Calculated properties

Crystal & Space group & Case & Theory & Remark & Result \\
\hline
Mo2TaTi2 & R-3m & neutral Ta antisite on the Ti site, 35 atoms/cell & HSE06 hybrid DFT & - & electronic DOS in a window of about ±0.4 eV centered on the Fermi energy 0.794 states/eV per atom \\
GaHf4Si3Ta4 & P2 & - & r2SCAN+SOC & - & electronic DOS in a window of about ±0.4 eV centered on the Fermi energy 0.475 states/eV per atom \\
Mn8N & Fm-3m & P-on-N substitution, site fraction 1/4 & r2SCAN meta-GGA & doubtful: the cells may be in different spin or electronic states, so their differences needn't come from the stated change & electronic DOS in a window of about ±0.4 eV centered on the Fermi energy 0.611 states/eV per atom; spin polarization near EF 16.58 %; total spin magnetic moment of the cell 17.38 Bohr magnetons; highest spin magnetic moment among all atomic sites 3.843 Bohr magnetons \\
rubidium hexachlorotechnetate(IV) (Rb2TcCl6) & Fm-3m & S-on-Cl substitution, site fraction 1/24 & DFT (PBEsol) & - & electronic DOS in a window of about ±0.4 eV centered on the Fermi energy 0.752 states/eV per atom \\